Computed values

triclinic Na2MoF8 [No. 1]
functional: r2SCAN shifted to the HSE06 gap
refractive index at 589 nm in a direction 44° from the a axis: 1.61
refractive index n at 36° from [010] (λ = 589 nm): 1.63
refractive index approximately perpendicular to (001) at a wavelength of 589 nm: 1.63

monoclinic AgPd2F6 [No. 12]
functional: r2SCAN shifted to the HSE06 gap
refractive index at 589 nm normal to the bc plane: 1.31
refractive index n_c at 589 nm: 1.83
RI at 589 nm (along b): 3.30

orthorhombic Cs6Po2Se [No. 71]
functional: r2SCAN shifted to the HSE06 gap + spin-orbit coupling
real part of the refractive index for E ∥ a at 589 nm: 2.26
RI at 589 nm (along b): 2.27
refractive index n_c at 589 nm: 2.25

MoTe2O7 [P21/c]
functional: r2SCAN shifted to the HSE06 gap
n (λ = 589 nm, E at 37° to c): 2.15
RI at 589 nm (along b): 2.23
refractive index at 589 nm in a direction 43° from the a axis: 2.26

tetragonal Cs3TcF7 [No. 127]
functional: r2SCAN shifted to the HSE06 gap
ordinary index n_o at 589 nm (E ⊥ c): 1.56
refractive index n_c at 589 nm: 1.57

monoclinic Sr3Ce2ThN6 [No. 12]
functional: r2SCAN shifted to the HSE06 gap
refractive index n for 589 nm light polarised normal to (001): 2.90
real part of the refractive index for E ∥ a at 589 nm: 3.51
RI at 589 nm (along b): 3.52

tetragonal RbBaBiO4 [No. 107]
functional: r2SCAN shifted to the HSE06 gap
ordinary index n_o at 589 nm (E ⊥ c): 2.12
refractive index n_c at 589 nm: 2.22

orthorhombic Sr2UN3 [No. 70]
functional: r2SCAN shifted to the HSE06 gap
real part of the refractive index for E ∥ a at 589 nm: 2.62
RI at 589 nm (along b): 2.62
refractive index n_c at 589 nm: 2.66

triclinic K4MnMo3O12 [No. 2]
functional: r2SCAN+U shifted to the HSE06 gap
refractive index n at 45° from [010] (λ = 589 nm): 1.84
n (λ = 589 nm, E at 52° to c): 1.85
refractive index at 589 nm in a direction 50° from the a axis: 1.86

potassium struvite (KMgPO4·6H2O)
functional: r2SCAN+rVV10 shifted to the HSE06 gap
real part of the refractive index for E ∥ a at 589 nm: 1.49
RI at 589 nm (along b): 1.50
refractive index n_c at 589 nm: 1.49

tetragonal YBiCu2O2Se2 [No. 99]
functional: r2SCAN shifted to the HSE06 gap + spin-orbit coupling
ordinary index n_o at 589 nm (E ⊥ c): 3.68
refractive index n_c at 589 nm: 3.58

orthorhombic Ca3Al2N4 [No. 52]
functional: r2SCAN shifted to the HSE06 gap
real part of the refractive index for E ∥ a at 589 nm: 2.27
RI at 589 nm (along b): 2.25
refractive index n_c at 589 nm: 2.23

LiVMoO4Cl [P21/m]
functional: r2SCAN+U shifted to the HSE06 gap
refractive index at 589 nm in a direction 8° from the a axis: 2.14
refractive index approximately perpendicular to (001) at a wavelength of 589 nm: 3.01
RI at 589 nm (along b): 3.45

Rb3SF [P4/mbm]
functional: r2SCAN+rVV10 shifted to the HSE06 gap
ordinary index n_o at 589 nm (E ⊥ c): 1.83
refractive index n_c at 589 nm: 1.85

monoclinic C9H19BN4O5 [No. 9]
functional: r2SCAN+rVV10 shifted to the HSE06 gap
n (λ = 589 nm, E nearly ⊥ bc): 1.60
RI at 589 nm (along b): 1.61
n (λ = 589 nm, E at 5° to c): 1.66

monoclinic HfTiRh2Bi2 [No. 6]
functional: r2SCAN shifted to the HSE06 gap
refractive index at 589 nm in a direction 31° from the a axis: 5.77
n (λ = 589 nm, E at 12° to c): 5.83
RI at 589 nm (along b): 5.86

monoclinic Cs2ThPu3O12 [No. 12]
functional: r2SCAN shifted to the HSE06 gap
refractive index at 589 nm in a direction 11° from the a axis: 2.16
RI at 589 nm (along b): 2.22
n (λ = 589 nm, E at 45° to c): 2.45

tetragonal CsIrO4 [No. 88]
functional: r2SCAN shifted to the HSE06 gap
ordinary index n_o at 589 nm (E ⊥ c): 2.04
refractive index n_c at 589 nm: 2.03

trigonal Li2CeBr6 [No. 163]
functional: r2SCAN+rVV10 shifted to the HSE06 gap
ordinary index n_o at 589 nm (E ⊥ c): 2.16
refractive index n_c at 589 nm: 2.07

rhombohedral SrNiTi(PO4)3 [No. 146]
functional: r2SCAN+U shifted to the HSE06 gap
ordinary index n_o at 589 nm (E ⊥ c): 1.01
refractive index n_c at 589 nm: 1.03

C4H4N8 [P21/c]
functional: r2SCAN+rVV10 shifted to the HSE06 gap
n (λ = 589 nm, E at 53° to c): 1.53
RI at 589 nm (along b): 1.86
refractive index at 589 nm in a direction 27° from the a axis: 2.47

monoclinic K2WCl4F2 [No. 12]
functional: r2SCAN+U+rVV10 shifted to the HSE06 gap
refractive index at 589 nm in a direction 49° from the a axis: 1.73
n (λ = 589 nm, E at 38° to c): 1.87
index of refraction at 589 nm for light polarized almost perpendicular to the ac-plane: 1.92

orthorhombic Ba2Y2CuPtO8 [No. 62]
functional: r2SCAN shifted to the HSE06 gap
real part of the refractive index for E ∥ a at 589 nm: 2.21
RI at 589 nm (along b): 2.25
refractive index n_c at 589 nm: 2.28

ScTeBr [Pmmn]
functional: r2SCAN+rVV10 shifted to the HSE06 gap
real part of the refractive index for E ∥ a at 589 nm: 3.15
RI at 589 nm (along b): 3.37
refractive index n_c at 589 nm: 2.67

Li4Ca3Sn2N6 [C2/m]
functional: r2SCAN shifted to the HSE06 gap
n (λ = 589 nm, E at 40° to c): 2.34
RI at 589 nm (along b): 2.48
refractive index at 589 nm in a direction 36° from the a axis: 2.49

orthorhombic K3NaO(NO2)2 [No. 71]
functional: r2SCAN shifted to the HSE06 gap
real part of the refractive index for E ∥ a at 589 nm: 1.48
RI at 589 nm (along b): 1.68
refractive index n_c at 589 nm: 1.56

orthorhombic CaLaGaO4 [No. 62]
functional: r2SCAN shifted to the HSE06 gap
real part of the refractive index for E ∥ a at 589 nm: 1.85
RI at 589 nm (along b): 1.84
refractive index n_c at 589 nm: 1.84

C20H30F6FeP [C2/m]
functional: r2SCAN+rVV10 shifted to the HSE06 gap
RI at 589 nm (along b): 1.61
n (λ = 589 nm, E at 8° to c): 1.61
n (λ = 589 nm, E nearly ⊥ bc): 1.70

Na2ScInO4 [P2/m]
functional: r2SCAN shifted to the HSE06 gap
refractive index approximately perpendicular to (001) at a wavelength of 589 nm: 1.82
refractive index at 589 nm in a direction 3° from the a axis: 1.92
RI at 589 nm (along b): 1.92

triclinic C9H13F6N2O2PRu [No. 1]
functional: r2SCAN+rVV10 shifted to the HSE06 gap
refractive index n at 43° from [010] (λ = 589 nm): 1.62
refractive index at 589 nm in a direction 34° from the a axis: 1.65
n (λ = 589 nm, E at 43° to c): 1.79

monoclinic SnTaNbO6 [No. 8]
functional: r2SCAN shifted to the HSE06 gap
RI at 589 nm (along b): 2.18
n (λ = 589 nm, E at 19° to c): 2.18
refractive index at 589 nm in a direction 42° from the a axis: 2.40

β-SeO2
functional: r2SCAN+rVV10 shifted to the HSE06 gap
real part of the refractive index for E ∥ a at 589 nm: 2.13
RI at 589 nm (along b): 2.10
refractive index n_c at 589 nm: 1.94
measured: SeO2 (P42/mbc): refractive index 1.76 (at 589 nm, in the basal plane), refractive index 1.76 (at 589 nm)